Relaxed structures from a DFT study of interstitial O near the interface of amorphous La2O3 on amorphous SiO2

They can include metastable forms and reference structures, such as a clean host or a free molecule. Learned potentials proposed many of the starting structures, and made any amorphous part.

A periodic cell (La36O125Si35, charge -2), relaxed in r2SCAN:
196
Lattice="11 0 0 0 11 0 0 0 26.0342" pbc="T T T"
Si 1.321 3.862 0.036
La 4.924 10.319 0.157
O 5.664 7.978 0.25
O 0.949 8.159 0.347
La 1.317 0.826 0.445
O 7.395 10.727 0.593
O 9.963 0.337 0.79
La 8.685 2.933 0.764
O 0.073 3.224 0.841
O 2.68 3.33 0.813
La 10.288 6.426 0.91
O 2.994 10.408 1.074
La 2.797 6.911 1.395
O 6.13 3.221 1.495
O 8.779 4.927 2.155
O 5.378 10.411 2.467
O 0.865 6.011 2.58
O 9.528 8.215 2.572
La 7.248 8.923 2.663
O 1.192 0.863 2.821
O 8.602 1.956 2.8
La 6.473 5.264 2.756
O 4.112 5.604 2.884
La 10.061 10.991 3.282
La 6.285 1.495 3.446
La 2.739 3.683 3.366
O 2.76 8.152 3.38
La 3.033 10.565 3.487
O 3.982 1.893 3.655
O 6.402 7.354 4.122
La 9.649 3.829 4.196
La 0.196 7.479 4.228
O 6.986 3.897 4.424
O 7.905 10.2 4.468
O 0.438 9.757 4.811
O 1.02 3.543 4.932
La 4.044 7.016 4.966
O 10.049 1.613 5.052
O 3.697 4.74 5.606
O 10.037 5.678 5.626
O 6.131 1.385 5.777
O 2.929 10.782 5.932
La 1.108 1.435 6.001
O 1.849 7.251 6.069
La 8.336 0.876 6.408
La 5.73 3.674 6.401
La 7.244 8.332 6.366
La 1.5 5.037 6.795
O 4.997 8.454 6.786
La 1.348 9.354 7.013
O 8.119 3.067 7.412
O 6.441 5.932 7.392
O 10.577 0.009 7.537
La 4.743 10.703 7.616
La 8.787 5.517 7.802
O 7.329 10.334 7.818
O 1.427 2.791 7.873
O 8.905 7.89 7.915
O 5.059 2.247 8.352
O -0.001 5.303 8.626
O 2.643 10.258 8.614
O 2.992 5.42 8.824
La 4.82 6.962 9.007
La 9.447 9.808 9.242
La 7.104 2.191 9.508
La 3.182 3.03 9.48
La 10.617 2.988 9.465
O 4.972 9.21 9.698
O 8.63 4.339 10
O 9.277 1.239 10.142
La 1.203 6.232 10.433
O 0.338 8.659 10.533
O 1.184 3.83 10.877
La 2.683 9.907 10.858
O 2.613 1.346 11.001
O 6.111 6.645 11.016
O 6.737 0.469 11.058
O 3.151 7.396 11.076
La 6.343 9.207 11.504
O 8.722 9.64 11.514
O 6.663 3.112 11.602
O 4.097 3.961 11.644
La 7.895 5.288 11.96
La 8.486 1.073 12.333
Si 5.372 3.418 12.499
O 10.84 6.311 12.615
O 4.542 10.398 12.552
La 2.078 2.695 12.718
La 4.263 6.335 12.773
La 10.336 8.735 12.78
O 0.12 1.569 13.145
O 8.874 3.446 13.245
O 1.55 9.836 13.168
O 4.771 2.088 13.284
O 5.841 4.659 13.423
O 2.064 5.109 13.401
O 8.328 7.396 13.476
Si 4.707 0.495 13.683
O 5.772 7.861 13.796
Si 0.649 5.701 13.876
O 9.566 10.767 14.115
Si 10.639 0.893 14.534
O 6.098 0.279 14.555
O 3.318 0.437 14.564
Si 7.184 7.742 14.554
Si 2.075 10.355 14.584
Si 9.467 3.604 14.718
O 10.761 4.618 14.724
O 0.992 6.977 14.92
O 7.478 9.161 15.338
O 0.892 0.201 15.355
O 9.934 2.16 15.353
O 2.584 9.039 15.43
O 3.583 6.494 15.466
O 8.279 4.211 15.681
O 7.243 6.672 15.797
Si 2.271 7.496 15.761
Si 6.725 10.478 15.83
O 5.618 4.735 16.282
Si 7.206 5.188 16.386
Si 4.226 5.467 16.607
O 7.771 0.401 16.666
O 5.479 10.142 16.826
O 3.054 4.378 16.915
O 2.083 7.416 17.376
O 0.97 2.885 17.703
O 4.449 6.408 17.914
Si 8.277 1.157 17.987
O 7.606 5.187 17.985
O 9.89 1.318 18.086
O 7.573 2.608 18.117
Si 2.366 3.569 18.134
Si 3.319 7.455 18.435
Si 5.208 9.881 18.388
O 3.417 2.424 18.571
O 3.933 8.924 18.574
Si 10.753 2.534 18.719
O 9.769 3.818 18.887
Si 8.145 3.938 18.855
O 6.541 9.189 19.039
O 4.854 0.275 19.144
O 7.859 0.387 19.342
O 1.945 4.544 19.371
Si 3.781 1.334 19.706
O 2.81 6.956 19.859
Si 7.604 9.954 20
O 2.451 0.549 20.194
O 0.367 2.146 20.179
O 9.043 9.232 20.226
O 7.631 3.992 20.387
Si 2.492 5.528 20.53
O 4.415 2.174 20.941
Si 1.125 0.988 21.036
O 3.847 4.825 21.057
O 0.091 10.76 21.133
O 0.284 8.158 21.22
Si 10.253 9.399 21.318
O 6.823 10.169 21.39
O 1.467 5.892 21.742
Si 4.397 3.526 21.831
Si 7.457 3.744 21.968
O 2.815 8.068 22.239
O 5.881 3.84 22.34
Si 1.301 7.442 22.269
O 7.988 2.276 22.448
O 1.648 1.52 22.471
O 8.186 4.912 22.785
O 9.53 9.423 22.75
Si 6.271 10.07 22.877
O 4.722 9.645 23.022
O 3.488 3.312 23.148
Si 3.846 8.338 23.438
O 6.328 0.517 23.591
Si 2.447 2.17 23.739
O 7.144 8.999 23.71
O 4.881 7.153 23.773
O 0.797 7.712 23.774
Si 7.539 1.591 23.869
O 8.957 7.089 23.895
Si 8.728 8.666 23.911
Si 8.307 5.629 24.234
O 8.759 0.763 24.557
O 1.342 2.969 24.631
O 0.942 10.285 24.707
O 3.355 1.31 24.752
O 3.032 8.63 24.817
O 6.993 2.685 24.882
O 6.85 5.905 24.919
Si 1.328 8.781 24.959
O 9.211 4.887 25.291
Si 5.491 6.741 25.255
O 9.159 9.223 25.359
La 4.834 3.382 25.728
O 1.316 5.438 25.892
O 4.504 5.666 25.932
Si 8.816 10.746 25.884

A periodic cell (La36O125Si35), relaxed in r2SCAN:
196
Lattice="11 0 0 0 11 0 0 0 26.0342" pbc="T T T"
O 4.564 5.782 0.001
Si 1.375 3.895 0.054
La 4.899 10.456 0.053
O 5.726 8.104 0.261
O 0.936 8.214 0.334
La 1.342 0.866 0.475
O 7.409 10.856 0.553
La 8.734 2.999 0.746
O 9.974 0.439 0.802
O 2.746 3.348 0.811
O 0.132 3.299 0.905
La 10.33 6.447 0.876
O 3.017 10.439 1.089
La 2.81 7.058 1.37
O 6.107 3.315 1.496
O 8.807 4.984 2.145
O 5.385 10.595 2.417
O 9.507 8.259 2.537
La 7.263 9.028 2.46
O 0.924 6.102 2.558
La 6.471 5.42 2.666
O 8.607 2.067 2.832
O 1.301 0.911 2.933
O 4.11 5.753 2.91
La 10.059 0.057 3.284
La 2.72 3.853 3.303
La 6.34 1.602 3.35
O 2.711 8.313 3.375
La 3.159 10.624 3.481
O 6.376 7.541 3.987
O 4.041 2.196 4.069
La 9.608 3.926 4.203
La 0.191 7.561 4.194
O 7.935 10.257 4.37
O 6.967 4.24 4.474
O 1.003 3.68 4.855
La 4.013 7.166 4.941
O 0.263 9.819 4.914
O 10.142 1.661 5.024
O 6.491 1.634 5.628
O 3.581 4.946 5.58
O 9.986 5.803 5.628
La 1.28 1.513 5.755
O 2.964 10.65 6.006
La 5.424 3.618 6.104
O 1.794 7.336 6.06
La 7.465 8.495 6.052
La 8.489 0.972 6.447
La 1.451 5.109 6.763
O 5.303 8.102 6.852
La 1.25 9.394 7.065
O 8.768 3.079 7.59
O 7.358 10.265 7.583
O 1.518 2.751 7.716
O 10.599 0.182 7.792
La 8.827 5.594 7.796
O 8.928 7.925 7.815
La 4.844 10.365 7.754
O 4.957 2.005 7.975
O 6.273 4.917 8.062
O 10.923 5.206 8.609
O 2.798 9.639 8.675
O 2.899 5.358 8.867
La 4.828 6.748 9.06
La 10.581 2.722 9.165
La 9.281 9.813 9.2
O 5.077 1.366 9.305
La 7.035 2.932 9.281
La 3.136 2.922 9.425
O 5.242 9.024 9.775
O 8.85 1.337 10.064
O 8.56 4.504 10.144
La 1.16 6.046 10.457
O 0.139 8.617 10.564
O 1.157 3.661 10.73
O 2.451 1.171 10.915
La 2.735 9.773 10.903
O 6.106 6.525 11.148
O 3.162 7.26 11.153
O 4.151 3.791 11.547
O 8.474 9.808 11.456
O 6.586 2.512 11.639
La 6.343 8.825 11.703
La 7.997 5.301 12.148
La 8.499 1.131 12.272
O 4.779 10.514 12.407
Si 5.373 3.191 12.453
La 1.963 2.557 12.6
O 10.634 6.231 12.66
La 10.258 8.734 12.693
La 4.217 6.097 12.816
O 10.979 1.439 13.051
O 1.53 9.678 13.122
O 1.922 5.036 13.218
O 8.845 3.352 13.284
O 5.939 4.455 13.28
O 4.604 2.054 13.38
O 8.152 7.57 13.369
Si 4.722 0.447 13.696
Si 0.551 5.613 13.849
O 5.648 7.714 13.921
O 9.487 10.672 14.08
O 3.334 0.193 14.505
Si 10.584 0.772 14.489
Si 2.044 10.193 14.548
O 6.107 0.281 14.575
Si 7.107 7.725 14.609
O 10.745 4.493 14.724
Si 9.455 3.482 14.761
O 0.939 6.843 14.909
O 0.875 0.103 15.253
O 9.947 2.037 15.344
O 3.51 6.348 15.435
O 2.51 8.895 15.418
O 7.359 9.114 15.427
O 8.273 4.076 15.722
O 7.397 6.559 15.706
Si 2.212 7.355 15.763
Si 6.701 10.5 15.884
O 5.63 4.733 16.214
Si 7.227 5.117 16.383
Si 4.223 5.404 16.611
O 7.79 0.4 16.681
O 5.441 10.238 16.872
O 3.092 4.298 16.963
O 2.063 7.301 17.379
O 0.955 2.884 17.742
O 4.468 6.398 17.867
Si 8.269 1.145 18.028
O 7.591 5.163 17.977
O 9.879 1.322 18.129
O 7.553 2.589 18.178
Si 2.364 3.532 18.188
Si 3.321 7.419 18.414
Si 5.177 9.874 18.418
O 3.9 8.905 18.511
O 3.396 2.376 18.638
Si 10.741 2.539 18.765
O 9.747 3.817 18.931
Si 8.126 3.936 18.888
O 6.515 9.154 19.031
O 4.831 0.225 19.243
O 7.839 0.345 19.355
O 1.954 4.538 19.401
Si 3.765 1.299 19.782
O 2.863 6.94 19.861
Si 7.589 9.904 19.997
O 0.37 2.163 20.221
O 9.035 9.199 20.23
O 2.432 0.522 20.267
O 7.586 4.06 20.405
Si 2.511 5.528 20.55
O 4.41 2.154 21.005
Si 1.103 0.992 21.081
O 3.856 4.814 21.085
O 0.317 8.19 21.21
O 0.045 10.786 21.155
Si 10.247 9.399 21.315
O 6.808 10.104 21.391
O 1.497 5.927 21.76
Si 4.396 3.519 21.867
Si 7.444 3.816 21.987
Si 1.333 7.483 22.262
O 2.855 8.102 22.251
O 5.872 3.845 22.4
O 1.633 1.522 22.518
O 8.028 2.368 22.459
O 8.14 5.016 22.795
O 9.535 9.415 22.755
Si 6.3 10.088 22.891
O 4.746 9.697 23.107
O 3.483 3.321 23.191
Si 3.867 8.372 23.463
O 6.391 0.556 23.56
Si 2.45 2.165 23.768
O 4.907 7.193 23.819
O 0.816 7.778 23.762
O 7.164 9.029 23.753
Si 7.578 1.65 23.856
Si 8.748 8.708 23.949
O 8.994 7.133 24.015
Si 8.319 5.671 24.262
O 8.822 0.848 24.536
O 1.354 2.958 24.683
O 0.967 10.356 24.735
O 3.376 1.308 24.779
O 3.039 8.669 24.839
O 7.013 2.712 24.9
Si 1.332 8.839 24.949
O 6.879 5.949 24.999
O 9.238 4.882 25.275
Si 5.538 6.835 25.301
O 9.184 9.314 25.38
La 4.88 3.506 25.664
O 1.391 5.469 25.891
Si 8.847 10.847 25.863

A periodic cell (La36O125Si35), relaxed in r2SCAN:
196
Lattice="11 0 0 0 11 0 0 0 26.0342" pbc="T T T"
O 4.569 5.76 0.007
Si 1.356 3.893 0.06
La 4.88 10.441 0.074
O 5.723 8.094 0.252
O 0.941 8.191 0.349
La 1.33 0.869 0.471
O 7.398 10.843 0.565
O 9.966 0.429 0.802
La 8.709 2.98 0.752
O 2.726 3.345 0.815
O 0.113 3.305 0.915
La 10.321 6.435 0.894
O 2.997 10.453 1.11
La 2.808 7.003 1.379
O 6.099 3.229 1.508
O 8.762 4.98 2.159
La 7.257 8.957 2.407
O 5.367 10.533 2.429
O 0.899 6.081 2.578
O 9.534 8.298 2.561
O 8.603 2.038 2.824
La 6.444 5.277 2.768
O 1.312 0.952 2.928
O 4.082 5.682 2.917
La 10.056 0.029 3.276
La 2.684 3.776 3.312
La 6.361 1.491 3.402
O 2.721 8.283 3.382
La 3.112 10.613 3.498
O 6.412 7.45 3.947
O 4.073 2.184 4.071
La 9.629 3.913 4.184
La 0.228 7.591 4.199
O 7.912 10.283 4.282
O 6.973 4.004 4.541
O 0.97 3.641 4.871
La 4.028 7.105 4.935
O 0.375 9.848 4.897
O 10.096 1.643 5.01
O 3.551 4.887 5.607
O 10.001 5.785 5.627
O 6.26 1.345 5.759
La 1.194 1.472 5.826
La 7.465 8.511 5.988
O 1.815 7.338 6.065
O 2.966 10.748 6.077
La 5.302 3.437 6.15
La 8.448 1.036 6.439
La 1.394 5.113 6.738
O 5.324 8.138 6.72
La 1.354 9.368 7.127
O 7.431 10.294 7.512
O 8.707 3.112 7.58
La 4.927 10.577 7.604
O 10.619 0.13 7.728
O 1.448 2.798 7.742
La 8.78 5.611 7.771
O 8.899 7.921 7.769
O 6.214 4.957 8.075
O 4.966 2.059 8.237
O 10.896 5.28 8.621
O 3.037 9.407 8.652
O 2.891 5.429 8.848
La 4.814 6.779 8.963
La 9.212 9.819 9.136
La 10.534 2.833 9.22
La 6.972 2.944 9.261
La 3.147 2.987 9.356
O 5.827 8.98 9.463
O 8.836 1.345 10.021
O 5.358 10.253 10.045
O 8.546 4.503 10.133
La 1.185 6.14 10.422
O 0.216 8.635 10.531
O 1.124 3.73 10.738
O 2.517 1.225 10.824
La 2.752 9.849 10.886
O 6.131 6.574 11.145
O 3.296 7.376 11.105
O 8.49 9.806 11.443
O 4.137 3.799 11.518
O 6.484 2.392 11.572
La 6.356 8.873 11.769
La 8.004 5.36 12.119
La 8.48 1.144 12.224
Si 5.346 3.16 12.417
La 1.961 2.613 12.553
O 10.655 6.29 12.62
O 4.676 10.42 12.607
La 10.286 8.783 12.659
La 4.258 6.112 12.772
O 0.005 1.461 13.037
O 1.548 9.758 13.109
O 8.818 3.365 13.239
O 5.97 4.422 13.203
O 1.942 5.093 13.179
O 4.549 2.06 13.367
O 8.174 7.623 13.374
Si 4.66 0.472 13.793
Si 0.561 5.651 13.809
O 5.681 7.659 13.941
O 9.452 10.718 14.024
Si 10.562 0.796 14.463
O 3.268 0.292 14.623
O 6.064 0.369 14.65
O 10.745 4.506 14.642
Si 7.137 7.743 14.625
Si 2.02 10.236 14.566
Si 9.445 3.506 14.71
O 0.934 6.858 14.898
O 0.799 0.079 15.267
O 9.93 2.068 15.31
O 3.504 6.364 15.418
O 2.5 8.914 15.395
O 7.337 9.164 15.397
O 8.283 4.117 15.687
O 7.465 6.61 15.742
Si 2.211 7.374 15.746
Si 6.691 10.537 15.907
O 5.653 4.794 16.178
Si 7.253 5.153 16.378
Si 4.234 5.434 16.593
O 7.812 0.405 16.691
O 5.453 10.249 16.91
O 3.126 4.306 16.959
O 2.066 7.323 17.364
O 0.974 2.897 17.734
O 4.472 6.426 17.852
Si 8.289 1.153 18.035
O 7.601 5.165 17.974
O 9.898 1.334 18.127
O 7.569 2.595 18.177
Si 2.387 3.54 18.179
Si 3.318 7.436 18.407
Si 5.179 9.882 18.45
O 3.896 8.921 18.526
O 3.408 2.379 18.638
Si 10.759 2.554 18.759
O 9.762 3.831 18.922
Si 8.14 3.941 18.887
O 6.513 9.159 19.068
O 4.837 0.232 19.277
O 7.856 0.351 19.36
O 1.97 4.545 19.392
Si 3.764 1.31 19.794
O 2.859 6.949 19.851
Si 7.594 9.919 20.018
O 0.378 2.18 20.218
O 2.429 0.531 20.272
O 9.035 9.206 20.254
O 7.602 4.057 20.406
Si 2.511 5.538 20.545
O 4.396 2.17 21.018
Si 1.101 1.006 21.084
O 3.853 4.832 21.097
O 0.323 8.207 21.223
O 0.037 10.805 21.167
Si 10.25 9.412 21.333
O 6.819 10.143 21.412
O 1.487 5.931 21.749
Si 4.392 3.537 21.878
Si 7.447 3.808 21.988
Si 1.331 7.482 22.269
O 2.855 8.094 22.26
O 5.874 3.857 22.395
O 1.631 1.538 22.52
O 8.009 2.347 22.455
O 8.16 4.992 22.803
O 9.546 9.419 22.777
Si 6.297 10.087 22.905
O 4.745 9.683 23.111
O 3.483 3.336 23.206
Si 3.866 8.36 23.473
O 6.373 0.548 23.594
O 7.164 9.017 23.749
Si 2.444 2.18 23.773
O 4.899 7.176 23.825
O 0.819 7.763 23.774
Si 7.566 1.643 23.862
O 8.997 7.123 24.012
Si 8.748 8.698 23.954
Si 8.324 5.66 24.266
O 8.808 0.838 24.544
O 1.338 2.964 24.686
O 0.96 10.336 24.75
O 3.363 1.316 24.785
O 7.013 2.72 24.895
O 3.041 8.662 24.85
O 6.88 5.94 24.99
Si 1.333 8.822 24.964
O 9.238 4.879 25.291
Si 5.538 6.816 25.303
O 9.168 9.298 25.395
La 4.875 3.478 25.687
O 1.377 5.468 25.901
Si 8.834 10.835 25.87

A periodic cell (La36O125Si35, charge +2), relaxed in r2SCAN:
196
Lattice="11 0 0 0 11 0 0 0 26.0342" pbc="T T T"
Si 1.341 3.896 0.04
La 4.877 10.478 0.028
O 4.66 5.762 0.159
O 5.734 8.13 0.295
O 0.906 8.188 0.345
La 1.299 0.884 0.427
O 7.39 10.818 0.575
O 9.945 0.424 0.829
La 8.704 2.959 0.765
O 2.708 3.362 0.815
O 0.1 3.303 0.898
La 10.294 6.425 0.864
O 3 10.52 1.098
La 2.77 7.029 1.365
O 6 3.197 1.498
O 8.705 4.943 2.195
La 7.216 8.999 2.414
O 5.371 10.57 2.471
La 6.317 5.294 2.613
O 0.871 6.122 2.567
O 9.496 8.344 2.55
O 8.518 2.009 2.877
O 1.244 0.994 2.981
O 3.983 5.669 2.971
La 10.035 0.029 3.266
La 2.549 3.819 3.286
La 6.26 1.589 3.39
O 2.722 8.309 3.368
La 3.079 10.615 3.448
O 6.353 7.415 3.9
O 3.952 2.257 4.185
La 0.126 7.584 4.178
La 9.347 3.953 4.289
O 6.812 3.973 4.434
O 8.001 10.072 4.538
O 0.814 3.805 4.914
La 4.006 7.118 4.92
O 0.349 9.835 4.886
O 10.011 1.647 5.066
O 9.347 6.111 5.566
La 1.172 1.57 5.729
O 3.563 4.945 5.712
O 6.307 1.268 5.815
La 7.59 8.14 5.867
O 2.938 10.772 6.004
La 5.275 3.431 6.14
O 1.731 7.339 6.058
La 8.503 0.801 6.445
La 1.481 5.125 6.818
O 5.418 8.01 6.778
La 1.348 9.406 7.057
La 4.809 10.677 7.425
O 8.698 3.002 7.537
O 10.626 0.076 7.729
O 1.47 2.78 7.716
La 8.733 5.628 7.918
O 8.826 7.948 7.968
O 7.301 10.338 7.97
O 6.196 4.881 8.129
O 4.913 1.991 8.197
O 10.907 5.297 8.63
O 3.107 9.538 8.626
O 2.931 5.389 8.858
La 4.86 6.685 8.895
O 6.69 9.477 9.005
La 7.005 2.769 9.215
La 10.54 2.805 9.196
La 9.468 9.762 9.344
La 3.149 2.925 9.376
O 5.872 10.314 9.843
O 8.942 1.292 10.092
O 8.551 4.409 10.112
La 1.225 6.073 10.474
O 0.313 8.732 10.604
O 1.136 3.705 10.73
O 2.498 1.198 10.854
La 2.624 9.816 10.888
O 6.207 6.765 11.006
O 3.297 7.368 11.079
O 6.548 2.435 11.548
O 4.154 3.815 11.487
O 8.607 9.793 11.572
La 6.476 8.896 11.831
La 8.049 5.335 12.086
La 8.55 1.171 12.3
Si 5.385 3.194 12.369
O 4.75 10.481 12.407
La 1.988 2.611 12.579
O 10.644 6.271 12.609
La 4.259 6.154 12.775
La 10.32 8.767 12.848
O 0.033 1.485 13.066
O 5.995 4.492 13.121
O 1.951 5.125 13.126
O 1.561 9.746 13.142
O 4.623 2.076 13.324
O 8.86 3.408 13.261
O 8.186 7.588 13.401
Si 4.739 0.467 13.668
Si 0.577 5.664 13.799
O 5.699 7.713 13.906
O 9.545 10.72 14.107
O 3.369 0.254 14.513
O 6.139 0.295 14.522
Si 10.635 0.832 14.516
Si 7.14 7.737 14.65
Si 2.089 10.249 14.575
Si 9.478 3.543 14.745
O 10.792 4.529 14.664
O 0.959 6.913 14.836
O 0.919 0.157 15.28
O 9.968 2.101 15.33
O 3.513 6.36 15.385
O 2.549 8.928 15.407
O 7.379 9.158 15.399
O 8.304 4.147 15.7
Si 2.233 7.385 15.734
O 7.414 6.607 15.765
Si 6.711 10.541 15.871
O 5.642 4.765 16.153
Si 7.232 5.142 16.4
Si 4.225 5.414 16.576
O 7.799 0.44 16.66
O 5.45 10.271 16.846
O 3.1 4.302 16.921
O 2.067 7.304 17.341
O 0.941 2.924 17.719
O 4.467 6.41 17.828
Si 8.271 1.158 18.03
O 7.563 5.158 17.992
O 9.879 1.346 18.113
O 7.542 2.595 18.185
Si 2.364 3.55 18.158
Si 3.324 7.434 18.386
Si 5.173 9.895 18.394
O 3.897 8.922 18.454
O 3.379 2.383 18.611
Si 10.737 2.566 18.752
O 9.733 3.834 18.934
Si 8.111 3.937 18.907
O 6.503 9.169 19.017
O 4.82 0.24 19.222
O 7.845 0.341 19.347
O 1.976 4.568 19.367
Si 3.75 1.312 19.761
O 2.874 6.968 19.84
Si 7.575 9.905 19.997
O 0.374 2.184 20.202
O 2.423 0.53 20.257
O 9.015 9.193 20.252
O 7.573 4.051 20.426
Si 2.52 5.552 20.525
O 4.39 2.172 20.986
Si 1.087 1.001 21.058
O 3.864 4.841 21.076
O 0.017 10.806 21.142
O 0.335 8.215 21.21
Si 10.245 9.406 21.313
O 6.779 10.105 21.391
O 1.498 5.937 21.734
Si 4.381 3.535 21.849
Si 7.424 3.805 22.005
Si 1.337 7.484 22.256
O 2.87 8.081 22.283
O 5.85 3.836 22.424
O 1.605 1.521 22.508
O 8 2.353 22.485
O 8.123 4.998 22.825
O 9.561 9.4 22.771
Si 6.311 10.042 22.901
O 3.454 3.339 23.173
O 4.764 9.647 23.183
Si 3.859 8.334 23.513
O 6.402 0.499 23.607
Si 2.424 2.18 23.737
O 7.183 8.957 23.725
O 0.817 7.767 23.763
Si 7.561 1.629 23.876
O 4.857 7.131 23.913
Si 8.77 8.675 23.948
O 9.043 7.101 24.06
Si 8.326 5.654 24.283
O 8.815 0.855 24.577
O 1.331 2.965 24.674
O 3.35 1.33 24.765
O 0.942 10.339 24.762
O 6.979 2.68 24.929
O 3.02 8.665 24.882
O 6.905 5.969 25.041
Si 1.31 8.819 24.958
O 9.22 4.842 25.309
Si 5.56 6.829 25.37
O 9.17 9.297 25.388
La 4.836 3.482 25.608
O 1.361 5.475 25.898
Si 8.828 10.823 25.875

A periodic cell (La36O125Si35, charge +1, net moment 1 μB), relaxed in r2SCAN:
196
Lattice="11 0 0 0 11 0 0 0 26.0342" pbc="T T T"
O 4.547 5.771 0.018
La 4.913 10.447 0.026
Si 1.357 3.887 0.062
O 5.713 8.098 0.266
O 0.933 8.198 0.327
La 1.34 0.851 0.444
O 7.411 10.824 0.567
O 9.972 0.43 0.804
La 8.723 2.974 0.757
O 2.735 3.342 0.807
O 0.12 3.298 0.931
La 10.331 6.444 0.884
O 3.025 10.425 1.072
La 2.808 7.064 1.362
O 6.063 3.265 1.53
O 8.774 4.992 2.172
O 5.39 10.583 2.428
La 7.262 9.001 2.458
O 0.909 6.123 2.578
O 9.553 8.361 2.602
La 6.45 5.321 2.746
O 8.583 2.035 2.849
O 1.307 0.912 2.92
O 4.101 5.757 2.926
La 10.064 0.029 3.265
La 2.715 3.87 3.264
La 6.336 1.564 3.397
O 2.698 8.31 3.397
La 3.157 10.609 3.435
O 6.411 7.484 3.999
O 4.013 2.24 4.128
La 9.637 3.944 4.18
La 0.238 7.618 4.215
O 7.932 10.28 4.353
O 6.941 4.017 4.523
O 0.998 3.718 4.818
O 10.157 1.684 5.002
La 4.04 7.16 4.951
O 0.343 9.877 4.971
O 3.578 4.966 5.623
O 9.992 5.812 5.647
La 1.298 1.541 5.664
O 6.24 1.343 5.783
O 3.046 10.729 5.975
O 1.824 7.395 6.131
La 7.488 8.459 6.054
La 5.3 3.484 6.153
La 8.475 0.987 6.367
La 1.421 5.135 6.736
O 5.349 8.085 6.841
La 1.407 9.473 7.109
O 7.459 10.284 7.513
La 4.953 10.714 7.451
O 8.723 3.049 7.594
O 1.527 2.769 7.655
O 10.626 0.2 7.828
La 8.812 5.576 7.817
O 8.846 7.883 7.908
O 6.195 4.937 8.095
O 4.976 2.057 8.222
O 10.926 5.207 8.616
O 3.1 9.727 8.675
O 2.93 5.364 8.851
La 4.838 6.689 8.948
La 10.595 2.66 9.107
La 9.262 9.836 9.186
La 7.011 2.888 9.261
La 3.149 2.91 9.359
O 5.755 9.28 9.529
O 5.989 10.521 9.96
O 8.868 1.32 10.073
O 8.485 4.527 10.13
La 1.191 6.008 10.438
O 0.264 8.759 10.56
O 1.112 3.659 10.706
O 2.463 1.195 10.86
La 2.525 9.805 10.889
O 6.12 6.669 11.132
O 3.247 7.337 11.059
O 4.126 3.785 11.501
O 8.514 9.768 11.492
O 6.5 2.392 11.571
La 6.409 8.858 11.896
La 8.008 5.336 12.124
La 8.504 1.142 12.27
Si 5.342 3.153 12.397
O 4.654 10.418 12.448
La 1.942 2.591 12.564
O 10.603 6.26 12.617
La 10.269 8.757 12.725
La 4.233 6.12 12.76
O 0.001 1.425 13.056
O 1.909 5.102 13.11
O 5.947 4.433 13.174
O 1.498 9.697 13.156
O 4.564 2.028 13.335
O 8.82 3.361 13.258
O 8.141 7.614 13.407
Si 4.661 0.422 13.691
Si 0.541 5.639 13.792
O 5.664 7.673 13.974
O 9.473 10.684 14.072
O 3.292 0.225 14.544
O 6.072 0.244 14.534
Si 10.58 0.774 14.498
O 10.762 4.483 14.643
Si 2.023 10.2 14.586
Si 9.452 3.494 14.732
Si 7.119 7.72 14.679
O 0.93 6.853 14.864
O 0.837 0.084 15.294
O 9.939 2.054 15.32
O 3.489 6.318 15.393
O 2.514 8.883 15.412
O 7.343 9.13 15.456
O 8.292 4.1 15.708
Si 2.206 7.339 15.74
O 7.445 6.572 15.763
Si 6.675 10.525 15.884
O 5.643 4.749 16.168
Si 7.237 5.114 16.401
O 7.771 0.448 16.638
Si 4.223 5.394 16.581
O 3.112 4.273 16.947
O 5.43 10.277 16.886
O 2.054 7.272 17.352
O 0.948 2.891 17.728
O 4.468 6.401 17.824
Si 8.26 1.149 18.01
O 7.572 5.145 17.994
O 9.869 1.33 18.102
O 7.537 2.585 18.192
Si 2.368 3.519 18.175
Si 3.315 7.411 18.386
Si 5.159 9.873 18.424
O 3.881 8.902 18.47
O 3.382 2.351 18.633
Si 10.735 2.54 18.752
O 9.737 3.814 18.931
Si 8.116 3.924 18.909
O 6.489 9.138 19.041
O 4.813 0.208 19.272
O 7.835 0.314 19.314
O 1.969 4.532 19.385
Si 3.745 1.289 19.793
O 2.873 6.935 19.838
Si 7.579 9.89 19.991
O 0.359 2.158 20.206
O 9.023 9.184 20.235
O 2.414 0.512 20.282
O 7.581 4.049 20.427
Si 2.518 5.525 20.533
O 4.385 2.155 21.012
Si 1.08 0.991 21.081
O 3.863 4.82 21.083
O 0.325 8.196 21.199
O 0.016 10.791 21.164
Si 10.24 9.39 21.313
O 6.814 10.12 21.393
O 1.494 5.922 21.736
Si 4.382 3.522 21.871
Si 7.431 3.801 22.007
Si 1.335 7.474 22.246
O 2.861 8.082 22.246
O 5.858 3.828 22.422
O 1.604 1.534 22.518
O 8.011 2.349 22.475
O 8.131 4.99 22.826
O 9.541 9.381 22.761
Si 6.303 10.072 22.89
O 4.751 9.674 23.113
O 3.458 3.337 23.193
Si 3.869 8.348 23.461
O 6.383 0.531 23.588
Si 2.428 2.177 23.761
O 4.907 7.17 23.83
O 0.817 7.758 23.751
O 7.166 9.009 23.75
Si 7.569 1.63 23.871
Si 8.749 8.684 23.954
O 8.989 7.109 24.051
Si 8.309 5.649 24.29
O 8.817 0.831 24.548
O 1.329 2.957 24.692
O 0.961 10.335 24.73
O 3.356 1.315 24.771
O 3.036 8.65 24.835
O 7.008 2.686 24.926
Si 1.329 8.818 24.935
O 6.867 5.922 25.028
O 9.228 4.864 25.311
Si 5.529 6.818 25.315
O 9.185 9.293 25.387
La 4.873 3.498 25.656
O 1.373 5.465 25.918
Si 8.846 10.825 25.868
